harmonic transition-state theory on RPBE//rev-vdW-DF2 run on Rh(CH2CHCH2)3* + O* → Rh(CH2CHCH2)2(CH2CHCH)* + OH* over Rh(111) at an O precoverage of 10.2 per nm², 1.57 nm² cell (remark: may be too fast, as any rise to the separated fragments isn't counted) finished: log10 of the site-normalized forward rate constant in s⁻¹ at unit coverages, 200 °C = -3.8, log10 of the site-normalized forward rate constant in s⁻¹ at unit coverages, 300 °C = -0.9, log10 of the site-normalized forward rate constant in s⁻¹ at unit coverages, 400 °C = 1.2
harmonic transition-state theory on optB88-vdW//rev-vdW-DF2 run on dissociation of Ti(N(CH3)2)Cl2* into TiCl2* and N(CH3)2* on N/Ti-terminated TiN(100) (remark: the same calculation in rev-vdW-DF2 missed its lab check on barriers) finished: log10(kf/s⁻¹) at 200 °C = -3.9, log10(kf/s⁻¹) at 300 °C = -1.0, log10(kf/s⁻¹) at 400 °C = 1.1, log10 kb (s⁻¹ per site, unit coverages) at 300 °C = 6.1
harmonic transition-state theory on r2SCAN+rVV10//rev-vdW-DF2 run on reaction Ru(Cp)* + H* → Ru* + CpH* on Ru/Si-terminated CsCl-type RuSi(110) (remark: the same calculation in rev-vdW-DF2 missed its lab check on barriers; the saddle is only one stage's, and another may be higher; DFT didn't follow the whole path) finished: log10 of the site-normalized forward rate constant in s⁻¹ at unit coverages, 200 °C = -20.0, log10 of the site-normalized forward rate constant in s⁻¹ at unit coverages, 300 °C = -14.4, log10 of the site-normalized forward rate constant in s⁻¹ at unit coverages, 400 °C = -10.4, log10 kb (s⁻¹ per site, unit coverages) at 300 °C = -0.8
harmonic transition-state theory on optB88-vdW//rev-vdW-DF2 run on surface decomposition of AlCl2* to AlCl* + Cl* on the Al termination of θ-CuAl2(001) (remark: the same calculation in rev-vdW-DF2 missed its lab check on barriers) finished: log10(kf/s⁻¹) at 200 °C = 8.3, log10(kf/s⁻¹) at 300 °C = 9.1, log10(kf/s⁻¹) at 400 °C = 9.7, log10 kb (s⁻¹ per site, unit coverages) at 300 °C = 11.2